{"compound": "hydroxylated (001) surface of anatase TiO2 with 4.7 terminal OH groups per nm²", "system": "Ti atom (in C12H21O2Ti; bonded to 2 O and 5 C, and to O of the surface) of the adsorbed product of the step O-H* + Ti(C5Me5)(OMe)3 → O-Ti(C5Me5)(OMe)2* + MeOH, at a coverage of 0.78/nm²", "method": "r2SCAN+rVV10", "remark": "the real surface's full reconstruction is left out; the product may have lower forms", "d_min(Ti–O) [Å]": 1.79, "maximum bond distance r_max(Ti–O) [Å]": 1.85, "d_min(Ti–C) [Å]": 2.36, "maximum bond distance r_max(Ti–C) [Å]": 2.38, "Ti(adsorbate)-O(surface) bond distance [Å]": 1.92, "height above the topmost non-hydrogen atom of the adsorbate-free surface [Å]": 1.8}
{"compound": "bare CoSi2(111) slab whose topmost trilayer is Si–Co–Si", "system": "Ti atom (bonded to 4 O, and to Co of the surface) of intact adsorbed Ti(OMe)4, at a coverage of 0.91/nm²", "method": "r2SCAN+rVV10", "d_min(Ti–O) [Å]": 1.83, "maximum bond distance r_max(Ti–O) [Å]": 1.96, "Ti(adsorbate)-Co(surface) bond distance [Å]": 2.48, "height above the topmost non-hydrogen atom of the adsorbate-free surface [Å]": 1.8}